First-principles data

We ran DFT (PBE) on a neutral F vacancy (next to 2 Co and 1 Fe) in FeCoF4 in Cmmm (24-atom cell) (remark: doubtful: the moment doesn't fit the electron count, so bands are partly filled on this k-mesh) and found that its net spin moment of the cell is 5.607 μB and its largest spin moment on one atom is 3.634 μB.
When a neutral In vacancy in Sc2InAl2N5 in R3m (40-atom cell) is calculated with DFT (PBEsol) (remark: doubtful), the net spin moment of the cell is 1.067 μB.
When a neutral In vacancy (site 3 of 4) in Sc3In4GaBAl3N12 in P3 (calculated in a cell of 24 atoms) is calculated with DFT (LDA), the net spin moment of the cell is 3 μB and the largest spin moment on one atom is 0.563 μB.
When a neutral Ag vacancy in LiAgTa2O6 in R3 (calculated in a cell of 40 atoms) is calculated with DFT (LDA), the net spin moment of the cell is 1 μB and the largest spin moment on one atom is 0.146 μB.
When Ca substituting for Y in LaYO3 in P3m1 (16.7% Ca) is calculated with optB88-vdW (remark: doubtful), the net spin moment of the cell is 0.000 μB and the largest spin moment on one atom is 0.000 μB.
We ran revPBE+D3(BJ) on a neutral Ga vacancy (site 3 of 3) in ordered Ga0.6Al0.4As in R3m (calculated in a cell of 40 atoms) (remark: doubtful) and found that its net spin moment of the cell is 0.220 μB and its largest spin moment on one atom is 0.039 μB.
When a neutral H interstitial in R8 Si in R-3 (calculated in a cell of 32 atoms) is calculated with DFT (PBEsol) (remark: doubtful), the net spin moment of the cell is 0.156 μB and the largest spin moment on one atom is 0.003 μB.
We ran rev-vdW-DF2 on O-site N (3-fold site) in ScHO2 in Cmc2_1 (with 25% nitrogen) and found that its net spin moment of the cell is 1 μB and its largest spin moment on one atom is 0.571 μB.
When F-site O in rutile-type MnF2 (on 1 of 16 sublattice sites) is calculated with DFT (PBEsol) (remark: doubtful), the net spin moment of the cell is 0.999 μB.
We ran DFT (PBEsol) on a neutral Cl vacancy in Rb2ZnNiCl6 in P-3 (30-atom cell) and found that its net spin moment of the cell is 5 μB and its largest spin moment on one atom is 1.358 μB.
When neutral Mn on the Bi site (6-fold site) in MnBi2Se4 in P-1 (calculated in a cell of 28 atoms) is calculated with DFT (PBEsol) (remark: not the ground state), the net spin moment of the cell is 24 μB and the largest spin moment on one atom is 4.094 μB.
When Mg-site Cu (site 1 of 3) in Mg5Zn2O7 in C2/m (with 10% copper) is calculated with PBE+U+D3, the net spin moment of the cell is 1 μB and the largest spin moment on one atom is 0.668 μB.
When a neutral vanadium vacancy in β-Li3VO4 (calculated in a cell of 32 atoms) is calculated with DFT (r2SCAN), the net spin moment of the cell is 1 μB and the largest spin moment on one atom is 0.463 μB.
When Nb substituting for Zr (site 2 of 2) in HfZr3O8 in Pmm2 (1 in 6) is calculated with DFT (PBEsol), the net spin moment of the cell is 0.999 μB and the largest spin moment on one atom is 0.716 μB.
We ran SCAN on a neutral Si vacancy in wurtzite SiC (calculated in a cell of 36 atoms) and found that its net spin moment of the cell is 2 μB and its largest spin moment on one atom is 0.365 μB.
When a neutral Y interstitial in zircon-type YAsO4 in I41/amd (36-atom cell) is calculated with optB88-vdW, the net spin moment of the cell is 0.997 μB and the largest spin moment on one atom is 0.134 μB.